Simulation summary

r²SCAN predicts that CrB-type vanadium monoboride (face: (0 1 0)) has an area fraction of {010} facets in the Wulff shape of 4 %.